## Al substituting for Mo at the coincidence interface of tetragonal MoSi2(110) with two sheets of graphene, one solute atom per 0.71 nm², matched at 4:13 surface cells, rotated by 13.9°, graphene strained by 2.1% and 1.8%
RPBE+D4 results
remark: not checked against measurements; an idealized interface, with no sites tried inside the graphene
segregation energy from a substitutional site in bulk MoSi2 (negative if bound) (most stable site): -2.85 eV

## Ta substituting for Si at the (211) twin boundary in C11b MoSi2, substituting for Si 2.5 Å from the boundary plane, one solute atom per 0.85 nm²
r2SCAN results
remark: not checked against measurements
segregation energy from a substitutional site in bulk MoSi2 (negative if bound): -0.94 eV